- LaLuTa2O8 in P2, no. 3: DFT-PBE La-site bond length averaged over the 6 nearest neighbours 2.425 angstrom
- La2GeSiO7 in Cm: DFT-PBE La-site bond length averaged over the 6 nearest neighbours 2.437 angstrom